Simulation summary

Calculations on the wolframite InNbO4 (001) surface (t_film = 7.7 Å) with LDA yield a surface energy of 1.65 J/m2.
Calculations on the (11-20) facet of titanium niobium nitride (TiNbN2) [P3m1] (t_film = 6.4 Å) with SevenNet-l3i5 (machine-learned potential) yield a surface energy of 1.18 J/m2.
Calculations on the rock-salt YN (001) surface (t_film = 12.3 Å) with PBEsol (remark: doubtful: it includes the strain energy of another functional's geometry) yield a surface energy of 1.15 J/m2.
Calculations on the intermetallic Ni3In2Bi2 (001) surface [C2/m] (t_film = 10.5 Å) with r2SCAN+SOC (remark: doubtful: it includes the strain energy of another functional's geometry) yield a surface energy of 0.53 J/m2.
With r2SCAN, we obtain for the NbSiAs (100) surface [P4/nmm] (t_film = 8.7 Å) (remark: doubtful: it includes the strain energy of another functional's geometry) a surface energy of 1.98 J/m2.
With PET-MAD-S 1.6 (machine-learned potential), we obtain for the (110) surface of beta-HgS [F-43m] (10.4 Å film) a surface energy of 0.25 J/m2.
Calculations on the (110) facet of zirconium titanium sulfide (ZrTiS2) [P4mm] (t_film = 7.4 Å) with RPBE (remark: doubtful: it includes the strain energy of another functional's geometry) yield a surface energy of 0.28 J/m2.
With PBE+D3(BJ), we obtain for the (001) surface of α-cristobalite GeO2 [P41212] (7.3 Å film) a surface energy of 1.57 J/m2.
With RPBE, we obtain for the fcc Cu (111) surface (t_film = 6.2 Å) a surface energy of 1.47 J/m2. When Cu (Fm-3m) is measured, the mean surface energy is 1.67 J/m² (solid-vapour, used for boundary data at 1065 C).
With revPBE, we obtain for the Pb5Se2Te3 (010) surface [C2/m] (t_film = 9.5 Å) (remark: doubtful: it includes the strain energy of another functional's geometry) a surface energy of 0.19 J/m2.
With PBE, we obtain for the (110) facet of yttrium scandium indium nitride (Y2Sc2InN5) [I4/mmm] (t_film = 7.1 Å) a surface energy of 0.88 J/m2.
Calculations on the baddeleyite TiO2 (100) surface (t_film = 4.7 Å) with PET-MAD-S 1.6 (machine-learned potential) yield a surface energy of 1.13 J/m2. Measurements on TiO2 (rutile, P42/mnm) find a mean surface energy of 2.2 J/m² (surface enthalpy).